Al7PAs2Sb4 (space group R3m), at 6 GPa by HSE06 → length of lattice vector a 4.078 angstrom, lattice parameter c 70.31 angstrom, ρ 4.215 g/cc, average nearest-neighbor distance ⟨d$_{NN}$⟩ 2.461 angstrom, shortest Al nearest-neighbour distance 2.322 angstrom, distance from aluminum to the furthest atom in its first coordination sphere 2.595 angstrom
Cu2ZnSiS4 (space group Pmn21), +1.5% uniaxial strain along [001], other dimensions held by MACE-MPA-0 (machine-learned potential) → strain energy E$_s$ 1.830 meV per atom, longitudinal stress in uniaxial tension (+) or compression (−) 2.090 GPa
Pd2AuTl (space group P42/mmc) by LDA → electronic density of states near the Fermi level (within about 0.4 eV) 0.378 states/eV per atom
SnO2 (space group I4/m) by evGW0@r²SCAN → calculated VBM–CBM gap 4.1 eV [experimental value: SnO2 (tetragonal, P42/mnm): band gap 3.6 eV]
orthorhombic SnVF$_5$ (space group No. 71), nonmagnetic calculation by HSE06 (remark: doubtful: it includes the strain energy of another functional's geometry) → energy difference E − E$_{FM}$ (reference initialized as FM) 1793 meV per V atom
monoclinic CoSCl (space group No. 12) by r²SCAN+rVV10 → conduction-band effective mass 0.72 m0
Li3AsO4 (space group P-43n), -3% biaxial strain in the (001) plane by PBE0-1/3 → calculated min. direct gap 7.732 eV, median photon energy hν for optical transitions 14.20 eV
Au2CuSb (space group P4/mmm), on the lattice of Au2CuBi by PBEsol → ⟨v$_F$⟩ 8.187 10⁵ m/s